* tetragonal ZrZn2In (P4/mmm, no. 123): DFT-r2SCAN C11 181 GPa, C12 68.5 GPa, C13 64.3 GPa, C33 161 GPa, C44 71.4 GPa, C66 78.1 GPa
* Zr2AuN (Cmcm): DFT-r2SCAN (remark: metallic, and in good metals electrons carry most of the heat) ratio of bulk to shear moduli (K/G) 2.14, longitudinal speed of sound 5.36 km s⁻¹, transverse elastic wave velocity vt 2.87 km s⁻¹, average acoustic velocity 3.21 km s⁻¹, Debye temperature TD 379 K, κL,min 0.97 W/m·K
* trigonal TlAgTeF6 (P3, no. 143): DFT-HSE06 calculated band gap Eg 4.70 eV
* C12H12MnN10O2 (P21/c): r²SCAN+rVV10 heat of formation -0.13 eV per atom